Calculated properties

[r²SCAN with HSE06 band edges] ZrPt3 on 6H-SiC(000-1) (remark: this method failed its lab check): electron barrier = 0.81 eV, hole barrier = 2.10 eV
[r²SCAN+rVV10 with HSE06 band edges] monoclinic arsenic triselenide (010) on an orthorhombic SrGa₂Te₄(010) substrate: valence offset (film less substrate) = -1.22 eV, conduction offset (film less substrate) = -0.10 eV
[r²SCAN+rVV10] rhombohedral aluminum carbide (0001)/rhombohedral KPrS₂(0001) junction: work of separation = 0.21 J/m², shortest distance across = 3.08 Å, interface dipole = 0.46 eV
[DFT (r2SCAN)] Na in an interfacial interstitial site of the Si-on-Si₀.₇₅Ge₀.₂₅(001) heterostructure, at a coverage of 1.66 × 10¹⁴ atoms cm⁻² (remark: the alloy is an ordered stand-in): segregation energy (from the interior of Si0.75Ge0.25) = 0.01 eV, segregation energy (from the interior of Si) = -0.15 eV, partition energy (inside Si less inside Si0.75Ge0.25) = 0.16 eV
[r²SCAN+rVV10] orthorhombic scandium(III) sulfide (001)/orthorhombic germanium monosulfide (001) junction: work of separation = 0.41 J/m², shortest distance across = 2.87 Å, interface dipole = 0.06 eV
[r²SCAN+rVV10] full-Heusler Co₂FeAl(110)/tetragonal AlInP₂(100) [zincblende (110)] junction: shortest distance across = 2.30 Å, interface dipole = 0.22 eV
[r²SCAN+rVV10 with HSE06 band edges] silver(111) in contact with calcium stannate (001): electron barrier = 0.86 eV
[r²SCAN+rVV10] cubic sodium chloride (110)/orthorhombic bismuth sulfide (100) junction: work of separation = 0.33 J/m², shortest distance across = 3.05 Å, interface dipole = -0.06 eV
[r²SCAN+rVV10 with HSE06 band edges] tetragonal CdZnTe₂(100) [zincblende (110)] on a trigonal barium antimonate (101̄1) substrate: valence offset (film less substrate) = 3.36 eV, conduction offset (film less substrate) = 0.03 eV
[HSE06+SOC] Cd0.9375Mg0.0625Se/InAs on InAs(110) (remark: this method failed a lab check: barrier for electrons): electron barrier from the first layer into the second = -0.310 eV
[DFT (r2SCAN)] crystalline AlW in contact with a-HfO₂, with 2 interfacial O atoms per nm² (remark: a learned potential made the glass; this method failed its lab check): effective work function = 3.765 eV
[DFT (r2SCAN)] a-BeO–SiGe interface (remark: a learned potential made the glass; this method failed its lab check): insulator density = 2.383 g/cm³, insulator's optical permittivity = 2.650
[HSE06+SOC] MgS0.4375Te0.5625/Al0.875Ga0.125P0.0625Sb0.9375 on GaSb(110) (remark: this method failed a lab check: barrier for electrons): electron barrier from the first layer into the second = 0.168 eV
[r²SCAN+rVV10] Pt(111) on MgO(110) (rock salt structure): spacing = 2.21 Å
[r²SCAN with HSE06 band edges] NbH2 on In2AsP(110) (remark: this method failed its lab check): electron barrier = -0.21 eV, hole barrier = 0.96 eV
[DFT (r2SCAN)] La₅Si₃ in contact with germanium(001): interface energy = -0.73 J/m²
[r²SCAN with HSE06's opening] amorphous SiO2/largely crystalline HfO2 with an oxide layer of 75% Gd and 25% In (remark: a learned potential made the glass; 4f levels left out): calculated slab gap = 4.587 eV
[r²SCAN+rVV10] hexagonal niobium nitride (101̄1)/cubic trimolybdenum silicide (110) junction: work of separation = 5.03 J/m², shortest distance across = 2.06 Å, contact potential = 0.11 eV
[r²SCAN+rVV10] B1 thorium monoselenide (100)/monoclinic yttrium disilicate (110) junction: shortest distance across = 2.44 Å, interface dipole = 0.10 eV
[r²SCAN+rVV10 with HSE06 band edges] full-Heusler Co₂MnGe(110)/orthorhombic perovskite yttrium scandate (001) Schottky contact (remark: this method failed a lab check: a barrier's change between two metals on one substrate): electron barrier = 3.02 eV, hole barrier = 3.29 eV
[r²SCAN+rVV10] BiBrTe/molybdenum disulfide van der Waals heterostructure: binding energy = 14.25 meV/Å², spacing = 3.516 Å, interface dipole = -0.077 eV
[hybrid DFT (HSE06)] tetragonal copper aluminum diselenide (101) on a tetragonal copper indium diselenide (101) substrate, fit 2 (remark: this method missed its lab check): valence offset (film less substrate) = -0.46 eV, conduction offset (film less substrate) = 1.11 eV
[r²SCAN+rVV10] single-layer α-In₂Se₃ (octahedral indium down)/titanium diselenide interface: unrelaxed work of separation = 0.245 J/m², spacing = 3.367 Å, work function of the contact = 5.528 eV, change of vacuum level on adding the sheet = -1.377 eV
[r²SCAN+rVV10] P63/mmc MoS2(0001) on F-43m GaSb(111)A: work of separation = 0.36 J/m², shortest distance across = 3.14 Å, interface dipole = 0.69 eV